Computed values

* SrCuGaN(100) slab (P4/nmm), d_slab = 11.2 Å: rev-vdW-DF2 calculated band gap 0.00 eV